DFT results

Calculations on SiSb₂Te₄ (space group R3m, rhombohedral) (R3m order with 10% unlike pairs) with LDA (remark: doubtful: it includes the strain energy of another functional's geometry) yield an energy relative to the R-3m order with 40% unlike pairs of 10.63 meV/atom.
Calculations on InBi2Te4 (space group R3m) (R3m order with 10% unlike pairs) with PET-OMat-S (machine-learned potential) (remark: doubtful: it includes the strain energy of another functional's geometry) yield an energy relative to the R-3m order with 40% unlike pairs of 26.88 meV/atom.